First-principles data

gaseous Fe(OH)⁺, quintet, cation of: hydroxoiron / ωB97X-D3(BJ) / distance between the iron and oxygen atoms: 1.701 Å
gaseous Rh(N2), name: (dinitrogen)rhodium / CCSD(T)//ωB97X-D3(BJ) (remark: not checked against measurements; a large triples correction) / adiabatic electron affinity (AEA): 1.13 eV
coincidence interface of Cu(111) with Mo(110), matched at 10:8 surface cells, rotated by 5.3°, Mo strained by 0.3% and -1.7% / DFT-r2SCAN (remark: an idealized interface) / lowest formation energy of an interfacial Cu vacancy (against bulk Cu): 0.99 eV / lowest formation energy of an interfacial Cu interstitial (against bulk Cu): 2.62 eV
amorphous In-Ga oxide (In:Ga = 1:1), Ga atom (bonded to 4 O at 1.81 to 1.87 Å), defect-free, quenched sample 4 / r2SCAN with semicore states (remark: such values missed their lab check; a learned potential made the glass) / quadrupole interaction constant C_Q of the ⁷¹Ga nucleus: -13.5 MHz
cyclo-CH2CH2CHCHCH adsorbed on Rh(211) / rev-vdW-DF2 / net Bader charge of the adsorbate: -0.05 e / ΔΦ_ads at an area of 1.07 nm² per adsorbate: -0.71 eV / largest harmonic frequency of the adsorbed species: 3094 cm^-1
amorphous phase of In-Ga-Zn-O with 1:3:6 cation stoichiometry, O atom (bonded to 2 Ga and 2 Zn; 3.07 Å from the defect) at interstitial H (charge -1; as H on metal; nearest metals Zn at 1.6 Å, Zn at 1.7 Å, Zn at 2.7 Å, Zn at 3.0 Å and Zn at 3.0 Å) / DFT-r2SCAN (remark: not checked against measurements; a learned potential made the glass; usually not the lowest form at this charge; without the cell's charged background, about 0.2 eV higher per unit of positive charge; with the core hole its sign may differ) / O 1s XPS binding energy shift (initial-state approximation) referenced to the mean of all O sites in the defect-free film: 0.40 eV / O 1s binding energy shift without final-state effects, relative to the same atom in the absence of the defect: -0.15 eV
Nd-substituted m-phase HfO2 (P21/c) with a Nd cation fraction of 6.25% and a compensating O-vacancy fraction of 1.56%, clamped to the polar phase's (001) plane at +2% biaxial strain, in its own lowest orientation, one quasi-random Hf30Nd2O63 cell / r2SCAN+rVV10 / mean Born charge of neodymium: 4.14 e / mean Born charge of hafnium: 5.12 e / mean Born charge of oxygen: -2.57 e
OH–Si(111) with 100% coverage of the atop sites, surface O atom (bonded to H and Si; level with the surface's top heavy atom; one of 9 alike) / r2SCAN+rVV10 (remark: an idealized termination) / O–H bond length: 0.96 Å / O–Si bond length: 1.67 Å
reaction Ru(acac)2(CO)2(g) + 25 O3(g) → Ru(s) + 12 CO2(g) + 25 O2(g) + 7 H2O(g), acac: acetylacetonate / optB88-vdW//rev-vdW-DF2 (remark: this method missed its lab check, putting depositions too far uphill) / ΔE_elec of reaction: -85.04 eV / free energy change of the reaction at 200 °C, 1 bar of each gas: -97.01 eV / free energy change of the reaction at 300 °C, 1 bar of each gas: -99.56 eV / free energy change of the reaction at 400 °C, 1 bar of each gas: -102.05 eV
α-cristobalite SiO2 (101) with silanol number α_OH = 4.9 nm⁻² (single silanols), Cl atom (in Cl3HHfInO2; bonded to Hf; one of 2 alike) of the adsorbed product of the step In-O-H* + HfCl4 → In-O-HfCl3* + HCl (earlier: InMe3 binds at O-H and loses Me as CH4, then H2O replaces the grafted group's Me with OH, releasing CH4 (twice)), coverage 0.61 per nm² / r2SCAN ΔSCF on r2SCAN+rVV10 geometries (remark: not checked against measurements; the product may have lower forms) / Cl 2p3/2 core-level shift with respect to Hf-bound Cl in gaseous HfCl4: -1.80 eV / Cl 2p3/2 XPS shift due to initial-state effects, relative to Hf-bound Cl in HfCl4 vapor: -1.09 eV / final-state relaxation contribution to the Cl 2p3/2 chemical shift from chlorine bonded to hafnium in the free HfCl4 molecule: -0.71 eV
(100) face of bare copper, ordered monolayer of the phosphonic acid C12H27O3P (R-PO(OH)2 → RPO3H* + ½ H2, R = dodecyl), 4.51 molecules per nm², 2 per cell / rev-vdW-DF2 (remark: this kind of calculation missed its lab check; such changes were mostly too negative) / work function change upon coating: -0.84 eV
Mo((CH3)3CN)2(N(CH3)2)2 adsorbed on Mo(321) precovered with 5.4 Al per nm², 1.67 nm² cell / rev-vdW-DF2 / longest C-N bond length in the adsorbate: 1.51 Å
gas-phase electron-impact dissociative ionization e + MoOBr4 → MoBr4⁺ + O + 2e / CCSD(T)//ωB97X-D3(BJ) (remark: not checked against measurements; some of this molecule's thresholds have a large triples correction) / thermodynamic energy threshold E_thr at 0 K: 13.11 eV
amorphous phase of In-Ga-Zn-O with 4:2:3 cation stoichiometry, In atom (bonded to 5 O; to 6 O without the defect; 2.51 Å from the defect) at an O vacancy holding one H (charge +1; as H on metal; the missing O was bonded to 1 In, 1 Ga and 2 Zn; nearest metals Zn at 1.8 Å, Zn at 2.1 Å, In at 2.5 Å, Ga at 2.9 Å and Zn at 3.4 Å) / HSE06 on r2SCAN geometries (remark: such values missed their lab check, which had only other elements; a learned potential made the glass; the sign means little, as η is near 1) / ¹¹⁵In quadrupolar coupling constant C_Q: -177 MHz
interstitial H in amorphous In-Ga-Zn oxide (In:Ga:Zn = 5:1:3), 168-atom sample no. 5, Fermi level at the conduction band minimum, against ½H2 / DFT-HSE06 (remark: a learned potential made the glass; not checked against measurements) / formation energy of the most favorable site in the +1 charge state: -1.65 eV / formation energy at the energetically preferred site for net charge -1, taking only the hydride form for the -1 state: 1.05 eV
(111)-oriented FCC Al surface with one O atom adsorbed at the same site in every primitive surface cell, primitive surface cell / DFT-r2SCAN (remark: the layer's order was imposed) / avg. Al-O bond length, deposit–substrate: 1.78 Å